According to harmonic transition-state theory on r2SCAN+rVV10//rev-vdW-DF2, the reaction TaH2(NH2)Cp2* → TaH2Cp2* + NH2* on N-terminated ε-TaN(10-11) (remark: the same calculation in rev-vdW-DF2 missed its lab check on barriers; the barrier may be too low, as DFT didn't follow the whole path) has a log10 of the forward rate constant in s⁻¹ at 200 °C of 1.4, a log10 of the forward rate constant in s⁻¹ at 300 °C of 3.6 and a log10 of the forward rate constant in s⁻¹ at 400 °C of 5.1.

According to rev-vdW-DF2, atomic S on the Sc-terminated ScSi(010) surface (axes c < a < b, 1.7 S atoms/nm², most stable site) has a z(S) − z(top atoms of clean surface) of 1.36 Å, a nearest-neighbor S–Si distance of 2.21 Å and a partial charge on S from Bader analysis of -1.34 e.

According to LAK on r2SCAN geometries, F-43m AlAs with [C_As] = 1.4×10²¹ cm⁻³ (6.25% of As sites) (regularly spaced neutral dopants, constrained to the pristine r2SCAN cell, no SO coupling) (remark: not checked against measurements) has a free holes per dopant of 1.

According to one-shot HSE06 on r2SCAN+rVV10 orbitals and geometries, a free-standing (101) film of 6 cation layers cut from tetragonal (P42/nmc) ZrO2 (indexed on a 3.6 × 3.6 × 5.2 Å cell, with 2 H2O taken up on each face, doped with 2 Al for Zr and 1 O vacancy per 45 Å² cell, dopants in the outermost cation layer) (remark: not checked against measurements; includes a lasting rearrangement of the host) has a dopant solution energy with corundum Al2O3 and monoclinic ZrO2 as reservoirs of 0.195 eV per Al.

At the BEEF-vdW + harmonic transition-state theory on rescaled rev-vdW-DF2 geometries and vibrations level, B migration toward the interior of CoAl at its Al/Co-terminated (110) facet (1.5 B/nm², most stable surface site → most stable subsurface site within the top 2.15 Å) (remark: not checked against measurements) shows a lg(k/s⁻¹) at 200 °C of -3.7, a lg(k/s⁻¹) at 300 °C of -0.8 and a lg(k/s⁻¹) at 400 °C of 1.2.

At the r2SCAN with a full core hole level, an O atom (neighbours Ga at 1.87 Å (which has 4 O), Ga at 1.92 Å (5 O), In at 2.10 Å (6 O); 2.48 Å from the defect) at an O vacancy (charge +2; the missing O was bonded to 1 In and 2 Ga; nearest metals Ga at 2.1 Å, In at 2.2 Å, Ga at 2.6 Å, Ga at 2.8 Å and In at 3.6 Å) in amorphous oxide of In and Ga in the atomic ratio 2:1 (smeared by 1 eV, energy axis anchored to the peak position measured for ZnO) (remark: not checked against measurements; a learned potential made the glass; includes a lasting rearrangement of the glass) shows an O K-edge absorption cross section at the 1st of 3 peaks of 1.37 Mb, an O K-edge absorption cross section at the 2nd of 3 peaks of 0.65 Mb and an O K-edge XANES peak cross-section (peak 3 of 3) of 0.63 Mb.

At the PBEsol + defect scattering theory level, a complex of a Ti vacancy and a C interstitial in Al2Ti in Cmmm (with lattice parameters ordered a < b) (remark: not checked against measurements) shows a direction-averaged residual resistivity per atomic percent in the dilute limit of 49.2 μΩ cm per at.%.

At the RPBE//rev-vdW-DF2 level, MoF5 on O-precovered Mo(110) (10.7 O/nm²) (surface cell area 1.12 nm²) (remark: the same calculation in rev-vdW-DF2 missed its lab check on clean surfaces; the layer rearranges into a higher form than its reference, and a lower one may exist; an adsorbed state may be short-lived; it may split as it lands; the layer has a lower arrangement that the search missed) shows a ΔE_ads (negative for stable adsorption) of -0.28 eV and a change in adsorption energy relative to the clean surface (positive = weaker binding) of 2.34 eV.

According to LAK on r2SCAN geometries, an O atom (bonded to 2 In and 2 Zn; 3.63 Å from the defect) at two interstitial H from a split H2 (charge 0; as one H on metal and a hydroxyl; the metals nearest to either H are Zn at 1.6 Å, Zn at 2.5 Å, In at 2.6 Å, In at 2.6 Å and In at 2.8 Å) in a-In–Ga–Zn–O with cation ratio In:Ga:Zn = 1:1:2 (remark: such values missed their lab check; a learned potential made the glass) has a ¹⁷O quadrupolar coupling constant C_Q of -1.71 MHz.

At the HSE06 + transition-state theory with a kT/h prefactor level, a Si dangling bond (backed by three Si, a centre of the Pb family) near the interface of SiO2 on Si(001) (model 2) (1.2 Å into the Si from interface 2, total charge 0, reaction: Si-H + NH3 → Si-NH2 + H2) (remark: one path at one site in one model; the bonds that change differ from those named; the products have a lower arrangement; not checked against measurements) shows a zero-point-corrected log10 of the reverse reaction rate in s⁻¹ at 125 °C of 5.7 and a zero-point-corrected log10 of the reverse reaction rate in s⁻¹ at 400 °C of 8.8.

According to B2GP-PLYP-D3(BJ)//ωB97X-D3(BJ), the gas-phase dissociation SbCl3(PMe3) → SbCl3 + PMe3 (remark: not checked against measurements) has a D_0 of 0.75 eV.

According to HSE06 + one-dimensional multiphonon theory, Cu on Ge's site in rutile GeO2 in P42/mnm (net spin 2 μB at charge -1 and 1 μB at charge -2) (remark: such values missed their lab check badly, and real capture can be far faster) has an electron-capture cross section of the -1 charge state at 300 K, direct multiphonon process of 9.6e-18 cm², an electron-capture cross section of the -1 charge state at 150 K, direct multiphonon process of 3.9e-18 cm², an electron-capture cross section of the -1 charge state at 450 K, direct multiphonon process of 1.5e-17 cm², a nonradiative electron capture coefficient at 300 K, direct multiphonon emission, for a center initially in charge state -1 of 2.1e-10 cm³/s and an activation energy of the electron capture cross-section near 300 K, charge state -1 of 0.03 eV.

According to rev-vdW-DF2, the band of the rock of NH2 bonded to Si (mixed with the Si-N stretch of NH2 bonded to Si; one mode per cell) at the reacting site after the step N-MoCl4* + NH3 → N-MoCl3(NH2)* + HCl (earlier: MoCl5 binds at N-H and loses Cl as HCl; one surface proton had also moved) on β-Si3N4(0001) with 6.0 NH2/nm² and 6.0 NH/nm² (cell area 1.5 nm²) (remark: not checked against measurements; the product may have lower forms) has an IR intensity per cell with the field normal to the surface of 14 km/mol.

According to harmonic transition-state theory on RPBE//rev-vdW-DF2, SiOC(CH3)(CHC(CH3)(O))* → acac* + Si* on the Pt(111) surface (acac: acetylacetonate) has a log10 of the forward rate constant in s⁻¹ at 200 °C of 6.3, a log10 of the forward rate constant in s⁻¹ at 300 °C of 7.6, a log10 of the forward rate constant in s⁻¹ at 400 °C of 8.5 and a lg(k_rev/s⁻¹) at 300 °C, site-normalised, unit coverages of 13.1.

According to rev-vdW-DF2//r2SCAN+rVV10, the reaction O-H* + SiI4 → O-SiI3* + HI (first ligand exchange) on α-cristobalite SiO2(101) slab with 4.9 single Si–OH groups per square nanometer of surface (1.63 nm² supercell) (remark: r2SCAN+rVV10 missed its lab check on barriers) has an activation energy from the adsorbed state of 1.03 eV, a ΔE‡ relative to separated reactants of 0.43 eV, a backward activation energy from the adsorbed product complex of 1.21 eV and an effective barrier with desorption included (largest climb from any state to a later one along the reaction path) of 1.03 eV.

According to PBEsol on HSE06 geometries, a substitutional Fe impurity at the In site in indium(III) phosphide (charge -1, spin 2, about D2d symmetry, nucleus: P with 4 In at 2.56 to 2.57 Å, 6.42 Å from the atom with the most spin, mean of 8 alike) (remark: a mean over unlike nuclei or directions; another electronic state than HSE06's; the isotropic part lacks core polarization; in a test radical the isotropic part was over 25% off the all-electron value) has an isotropic component of the phosphorus-31 hyperfine tensor of 6.43 MHz and a dipolar ³¹P hyperfine coupling T (A∥ = A_iso + 2T) of 1.00 MHz.